Task: estimate the DFT (PBEsol) result for S substituting for Si at the (101) twin boundary in C54 TiSi2 (1.24 solute atoms per nm², with a the shortest axis and c the longest) (remark: not checked against measurements; the solute's site lies off the boundary plane).
Answer: E_seg at the most stable site vs. the same site type in bulk TiSi₂ (negative if bound) 0.15 eV